## molecular O2 at an interstitial site in a-InGaZnO4 with a reduced density of 5.24 g/cm³, site beside a cavity, triplet O2 when q = 0, no metal–O bond at either end
HISS results
remark: a learned potential made the glass; not checked against measurements, and a related check on crystals missed; one site in one model; includes a lasting rearrangement of the glass
(0/2-) CTL below the CBM: 0.67 eV
(0/-) CTL below the CBM: 0.89 eV
(-/2-) CTL below the CBM: 0.46 eV